Computed values

Zr2InC [R-3m], neutral B interstitial, 52-atom cell, from the pure elements by LDA (remark: doubtful: it includes the strain energy of another functional's geometry) -> formation energy E_f 1.05 eV
Sc₂CuGa₂ [No. 12], neutral Cu vacancy defect (VCu), relative to the pure elements, supercell of 30 atoms by LDA (remark: doubtful: it includes the strain energy of another functional's geometry) -> formation energy E_f 1.61 eV
HfIrGe [No. 62], neutral Ir self-interstitial (Irᵢ), relative to the pure elements, supercell of 24 atoms by GGA-PBEsol -> formation energy E_f 4.36 eV
Zr5AlSb3 [P63/mcm], neutral Al vacancy, 36-atom cell, from the pure elements by r2SCAN+SOC (remark: doubtful: it includes the strain energy of another functional's geometry) -> formation energy E_f 1.27 eV